Computed values

Within DFT (PBEsol), Eu1 Pd3 in Pm-3m is found to have a DOS near EF (about ±0.2 eV) of 2.783 states/eV per atom, a mean carrier speed at the Fermi energy of 0.978 10⁵ m/s, an electron spin polarization in an energy window around EF of 79.27 % and a maximum local spin moment of 6.432 Bohr magnetons.
Within hybrid DFT (HSE06), Al1 C1 Co2 Y1(100) surface in Cmcm (thickness t = 5.7 Å) is found to have a DOS near EF (about ±0.2 eV) of 0.420 states/eV per atom.
Ag1 Au2 Rh1 Sc4(11-20) surface in R-3m (thickness t = 4.7 Å) was studied in DFT (PBEsol), where its DOS near EF (about ±0.2 eV) equals 0.919 states/eV per atom.
Within WC, Fe2 Ni2 Pd1 Pt1 in P4/mmm is found to have a DOS near EF (about ±0.2 eV) of 1.117 states/eV per atom, an electron spin polarization in an energy window around EF of -65.16 % and a maximum local spin moment of 2.855 Bohr magnetons.
Within hybrid DFT (HSE06), Ga1 Ru1 Sr1(101) surface in P4/nmm (thickness t = 7.5 Å) (remark: doubtful) is found to have a DOS near EF (about ±0.2 eV) of 0.269 states/eV per atom.
Within DFT (PBEsol), a (11-20) surface slab of C4 V1 W1 Zr2 (thickness of about 8 Å, with substitution of the outermost Zr by Nb) (remark: doubtful: the cells may differ in a second way, such as a distortion that only some of them made, so their differences needn't come from the stated change) is found to have a DOS near EF (about ±0.2 eV) of 0.528 states/eV per atom.
Within DFT (r2SCAN), Pd4 Pt5 in Immm is found to have a DOS near EF (about ±0.2 eV) of 1.887 states/eV per atom.
Ge1 La1 N1 Pd1 in P4/nmm was studied in hybrid DFT (HSE06), where its DOS near EF (about ±0.2 eV) equals 0.315 states/eV per atom.
Within DFT (PBEsol), Ni1 Pd3(100) surface in I4/mmm (thickness t = 5.7 Å) is found to have a DOS near EF (about ±0.2 eV) of 1.678 states/eV per atom, an electron spin polarization in an energy window around EF of -59.43 % and a maximum local spin moment of 0.992 Bohr magnetons.
Within DFT (PBEsol), Hf1 N4 Nb2 W1 in P-6m2 is found to have a DOS near EF (about ±0.2 eV) of 0.366 states/eV per atom, a Voigt–Reuss–Hill shear modulus of 181.6 GPa, a Young's modulus (Voigt–Reuss–Hill average) of 461.2 GPa, a C11 of 606.0 GPa, a C12 of 206.8 GPa and a C13 of 191.2 GPa.
Al8 Cu1 Ru3(010) surface in Immm (thickness t = 12.5 Å) was studied in DFT (PBEsol), where its DOS near EF (about ±0.2 eV) equals 0.224 states/eV per atom.
Fe4 Nb1 Pt5 in P4/mmm was studied in DFT (PBEsol), where its DOS near EF (about ±0.2 eV) equals 0.683 states/eV per atom, its electron spin polarization in an energy window around EF equals -19.06 %, its Voigt–Reuss–Hill shear modulus equals 108.7 GPa, its Young's modulus (Voigt–Reuss–Hill average) equals 282.0 GPa, its C11 equals 421.5 GPa and its C12 equals 86.05 GPa.
Within DFT (LDA), a (0001) surface slab of Cu1 Pt2 (thickness of about 13 Å, with substitution of the outermost Pt by Ni) is found to have a DOS near EF (about ±0.2 eV) of 1.476 states/eV per atom, an electron spin polarization in an energy window around EF of -61.34 % and a maximum local spin moment of 0.614 Bohr magnetons.
Sb4 Sc5 Se1 in Immm was studied in DFT (r2SCAN), where its DOS near EF (about ±0.2 eV) equals 0.258 states/eV per atom.
The (001) surface of NbW in P4/nmm (12.9 Å film) was studied in DFT (LDA), where its DOS near EF (about ±0.2 eV) equals 1.179 states/eV per atom.
Within DFT (PBEsol), Ni3 Sn4 in R-3m is found to have a DOS near EF (about ±0.2 eV) of 0.379 states/eV per atom.
Within rev-vdW-DF2, Al1 Pd2 Sr1 Zn1 in I-4m2 is found to have a DOS near EF (about ±0.2 eV) of 0.433 states/eV per atom.
Sn1 V7(100) surface in I4/mmm (thickness t = 8.5 Å) was studied in DFT (PBEsol), where its DOS near EF (about ±0.2 eV) equals 1.438 states/eV per atom.
Within DFT (LDA), the (100) surface of Mo3CrC4 in Imm2 (7.1 Å film) is found to have a DOS near EF (about ±0.2 eV) of 0.533 states/eV per atom.
Ag3 Mg1(0001) surface in P6_3/mmc (thickness t = 4.7 Å) was studied in r²SCAN+SOC, where its DOS near EF (about ±0.2 eV) equals 0.338 states/eV per atom.
Within HSE03, Ti1 V5 in Cmmm is found to have a DOS near EF (about ±0.2 eV) of 1.313 states/eV per atom.
The (110) surface of Ag6ZnSn2 in Immm (5.7 Å film) was studied in hybrid DFT (HSE06) (remark: doubtful), where its DOS near EF (about ±0.2 eV) equals 0.323 states/eV per atom.
Within rMS-RPBEl, orthorhombic tungsten monophosphide(010) surface (thickness t = 8.1 Å) is found to have a DOS near EF (about ±0.2 eV) of 0.612 states/eV per atom.
The (101) surface of Hf5RhSb2 in I4/mcm (12.2 Å film) was studied in r²SCAN+SOC, where its DOS near EF (about ±0.2 eV) equals 0.874 states/eV per atom.
Within optB86b-vdW, the (101) surface of LaRhNiSnAs in P4/nmm (11.9 Å film) is found to have a DOS near EF (about ±0.2 eV) of 0.676 states/eV per atom.
Al6 Co3 Ni2 Rh1(001) surface in C2/m (thickness t = 6.1 Å) was studied in DFT (PBEsol), where its DOS near EF (about ±0.2 eV) equals 0.572 states/eV per atom and its maximum local spin moment equals 0.026 Bohr magnetons.
C2 N2 Nb1 Zr3(11-20) surface in P-6m2 (thickness t = 7.9 Å) was studied in hybrid DFT (HSE06), where its DOS near EF (about ±0.2 eV) equals 0.345 states/eV per atom.
Co1 Ni1 Ta1 in I4mm was studied in DFT (PBEsol), where its DOS near EF (about ±0.2 eV) equals 0.886 states/eV per atom, its mean carrier speed at the Fermi energy equals 2.117 10⁵ m/s, its electron spin polarization in an energy window around EF equals -21.98 %, its Voigt–Reuss–Hill shear modulus equals 56.36 GPa, its Young's modulus (Voigt–Reuss–Hill average) equals 156.6 GPa and its C11 equals 272.2 GPa.
Within SCAN+rVV10, In1 Mg3 Pd1(100) surface in C2/m (thickness t = 10.2 Å) (remark: doubtful) is found to have a DOS near EF (about ±0.2 eV) of 0.368 states/eV per atom.
Within DFT (PBEsol), Fe3 Pd5(110) surface in P4/mmm (thickness t = 9.6 Å) is found to have a DOS near EF (about ±0.2 eV) of 0.771 states/eV per atom, an electron spin polarization in an energy window around EF of -61.80 % and a maximum local spin moment of 3.252 Bohr magnetons.
Within DFT (r2SCAN), ordered Zr0.8Ti0.2C(110) surface in I4/mmm (thickness t = 4.6 Å) is found to have a DOS near EF (about ±0.2 eV) of 0.093 states/eV per atom.
Within r²SCAN+SOC, Al1 Rh5 Ti4(110) surface in P4/mmm (thickness t = 8.2 Å) is found to have a DOS near EF (about ±0.2 eV) of 0.827 states/eV per atom.